DFT results

reaction Rh(MeCp)(chd)* + O* → Rh(MeCp)* + cyclo[CH(O)CH2CH2CHCHCH]* on Rh(111), chd: 1,3-cyclohexadiene by optB88-vdW//rev-vdW-DF2 (remark: the same calculation in rev-vdW-DF2 missed its lab check; only an estimate, as no saddle converged; further bonds break past the saddle) => barrier height from the separately adsorbed reactants 1.84 eV
clean AlN(000-1)-2×2 with Al adatoms, reaction C3H8(g) → CH(CH3)2* + H* (dissociative adsorption; CH(CH3)2 goes to the Al adatom and H to the N rest atom) at an adatom and the nearest rest atom (bare Al and bare N), 1.00 nm² cell by r²SCAN+rVV10 => product-state bond length of the newly formed C–Al bond 1.97 Å, product-state bond length of the newly formed H–N bond 1.02 Å
vapor-phase ligand metathesis of Al(CH3)2Cl with SiF4 giving Al(CH3)ClF and SiF3CH3 by PBE0-D3(BJ)//ωB97X-D3(BJ) (remark: not checked against measurements) => ΔH_rxn at 298 K -57.1 kJ/mol
interstitial C near the interface of nitrided SiO2 on the polar faces of 4H-SiC, 1.2 Å into the amorphous SiO2 from interface 1, the Si face, (0001), of 4H-SiC against nitrided SiO2, bonded to 1 C + 1 H at charge +2, bonded to 1 C + 1 H + 2 Si at charge -2, Fermi level at the VBM of 4H-SiC, against graphite by r2SCAN (remark: one site in one model; the defect moves or rebonds away from this site; not converged with the cell's size; not checked against measurements) => formation energy of the defect with charge q = +2 -0.29 eV
the gas-phase oxidative addition Mo(CH2CHCHCH2)2 + H2 → MoH2(CH2CHCHCH2)2 by ωB97X-D3(BJ) => net charge on the Mo atom in reactant 1 by Hirshfeld partitioning 0.45 e, bond length r(H–H) for the reacting bond of reactant 2 0.76 Å, bond order (Mayer) of the second reactant's H-H bond involved in the reaction 1.00
Ag(111) + 3.5 H/nm² (adsorbed on the bare surface), removal of one surface atom as AgH(g), surface area of 0.86 nm² per cell by rev-vdW-DF2//r²SCAN+rVV10 (remark: not checked against measurements; an upper bound) => energy cost of removal at the easiest site found, with any ligands abstracted from the surface 2.99 eV
reaction Al(N(CH3)2)2(iPr-amd)* → Al(N(CH3)2)2* + iPr-amd* on Al/Cu-terminated η2-CuAl(001) (axes b < c < a), iPr-amd: N,N'-diisopropylacetamidinate by harmonic transition-state theory on optB88-vdW//rev-vdW-DF2 (remark: the same calculation in rev-vdW-DF2 missed its lab check on barriers; DFT didn't follow the whole path) => log₁₀ of the forward rate constant kf (s⁻¹) at 200 °C -1.2, log₁₀ of the forward rate constant kf (s⁻¹) at 300 °C 1.1, log₁₀ of the forward rate constant kf (s⁻¹) at 400 °C 2.6, log10(k_rev/s⁻¹) at 300 °C, per site at unit coverages -5.4, log10 of the reaction probability per gas-surface collision at 300 °C 0.0
amorphous In-Ga-Zn oxide (In:Ga:Zn = 1:4:1), O atom (bonded to 2 In and 2 Ga; 3.71 Å from the defect) at interstitial H (charge -1; as H on metal; nearest metals In at 1.8 Å, In at 3.0 Å, Ga at 3.1 Å, Ga at 3.2 Å and Ga at 3.2 Å) by HSE06 on r²SCAN geometries (remark: such values missed their lab check; a learned potential made the glass; usually not the lowest form at this charge; includes a lasting rearrangement of the glass) => C_Q(¹⁷O) 3.25 MHz
V_N–H complex near the Si(001)/Si2N2O interface, z = 0.2 Å into Si, with z = 0 at interface 1 by r2SCAN (remark: one site in one model; one charge is only metastable; the passivant doesn't stay bonded at the defect; the defect moves or rebonds away from this site; includes a wider rearrangement of the stack; its depth differs with its charge; the same calculation in HSE06 missed its lab check) => +2/0 trap level above the silicon valence band edge -0.50 eV
gaseous NbF5(NCMe), name: (acetonitrile)pentafluoroniobium by r²SCAN-D4//ωB97X-D3(BJ) (remark: not checked against measurements; the ion may have a lower form) => adiabatic electron affinity (anion is a weakly bound complex of fragments) 1.22 eV
W (Im-3m, No. 229), [01-1] step (for a miscut toward (111)) on the (211) surface, non-reconstructed (433) vicinal slab, 1 ML step height, 6.4 Å terrace width by RPBE on rescaled PBEsol geometries (remark: the same calculation in r2SCAN+rVV10 missed its lab check; not converged with the slab's thickness or the k-mesh; depends on the convention for the terraces' area, here their perpendicular projection) => step energy per repeat unit along the edge 340 meV, step energy per unit length 75.2 meV/Å
amorphous In-Ga-Zn-O (In:Ga:Zn = 3:1:1), In atom (bonded to 5 O; 3.98 Å from the defect) at an O vacancy with one H 2.7 Å away (charge -1; as H on metal; the missing O was bonded to 2 In and 1 Ga; the metals nearest to the vacant site are In at 1.5 Å, Ga at 1.7 Å, In at 2.9 Å, Zn at 3.2 Å and In at 3.3 Å) by r2SCAN (remark: such values missed their lab check, which had only other elements; a learned potential made the glass; metals trap two of the electrons, and in HSE06 such forms are almost never as stable as charge +1; includes a lasting rearrangement of the glass) => ¹¹⁵In quadrupolar coupling constant C_Q -239 MHz, quadrupolar asymmetry parameter ηQ 0.82